DFT results

Q: What does evGW0@r2SCAN give for Mg₃STe₂ in Imm2, No. 44?
A: The calculated VBM–CBM gap is 3.69 eV.

Q: What does HSE06 give for In3AlAs4 in R3m (+0.8% uniaxial strain along [11-20])?
A: The calculated VBM–CBM gap is 0.76 eV.

Task: estimate the AM05 result for Ni₂AlGe in P4/mmm, No. 123.
Answer: calculated VBM–CBM gap 0.00 eV

Task: estimate the HISS result for Ti3Mo3Sb2 in R32.
Answer: calculated VBM–CBM gap 0.00 eV